* gas-phase ion-pair formation e⁻ + ZnEt2(AsH3) → ZnEt(AsH3)⁺ + C2H5⁻ + e⁻: B2GP-PLYP-D3(BJ)//ωB97X-D3(BJ) (remark: not checked against measurements) thermochemical threshold energy at 0 K 8.47 eV
* electron-impact ion-pair formation from gas-phase GaOCl giving GaCl⁺ and O⁻: ωB97M-V//ωB97X-D3(BJ) (remark: not checked against measurements; unsure, as CCSD(T) disagrees) thermochemical threshold energy at 0 K 11.34 eV